Simulation summary

With GAM, we obtain for calcium polonide (CaPo) (Fm-3m) a polycrystalline shear modulus in the Voigt-Reuss-Hill approximation of 17.07 GPa, a Hill-averaged Young's modulus of 42.54 GPa, a C11 of 57.16 GPa, a C12 of 13.27 GPa, a C44 of 14.42 GPa and an isotropic Poisson ratio (VRH) of 0.246.
Calculations on a neutral vacancy on the Fe sublattice in Fe1 Ir6 Pt1 (P4/mmm) (32-atom supercell) with r2SCAN+rVV10 yield a DOS within ~0.4 eV of EF of 1.084 states/eV per atom, a degree of spin polarisation around EF of 10.40 % and a maximum local spin moment of 3.178 μ_B.
With r2SCAN, we obtain for a (010) slab of Li2 O4 Pb1 Rb2 (C2/m) (5.1 Å slab) an average nearest-neighbor distance of 2.099 angstrom, a distance between the top and bottom atomic planes of the slab of 3.799 angstrom and a separation of the closest pair of atoms of 1.811 angstrom.
With SG4, we obtain for Zn substituting for Mg in Mg2LaInSi (I4mm) (1 in 10) a DOS within ~0.4 eV of EF of 0.479 states/eV per atom.
Calculations on a (001) film of CeSbTe (about 9 Å thick, with Se for the outermost Te) with PBEsol yield a magnetic moment per atom of 0.22 μB/atom.
Calculations on a neutral vacancy on the As sublattice (site 1 of 3) in As4 Au1 Cu3 La2 (P-4m2) (40-atom supercell) with r2SCAN yield a DOS within ~0.4 eV of EF of 0.214 states/eV per atom.
Calculations on Ir1 O1 Pt1 Ra1 Se5 (P1) with mBEEF (remark: doubtful: it includes the strain energy of another functional's geometry) yield a mixing energy relative to RaIrPtO6 and RaIrPtSe6 in the P312 structure of -13.24 meV atom⁻¹.
Calculations on a (100) film of CaZn2GaAl (about 10 Å thick ({100} on the underlying tetragonal axes)) with HSEsol yield a WF of 4.02 eV.